Computed values

r2SCAN+rVV10 gives the band of the antisymmetric Si-Cl stretch of Cl bonded to Si (mixed with the skeletal bend at Si bonded to C, two Cl and O; one mode per cell) at the reacting site after the step O-H* + Si(nPr)Cl3 → O-Si(nPr)Cl2* + HCl on (101) surface of α-cristobalite SiO2 with 4.9 Q³ silanols/nm² (computational cell 1.6 nm² in area) (remark: not checked against measurements; the product may have lower forms) an out-of-plane IR intensity per cell of 5.3 km/mol.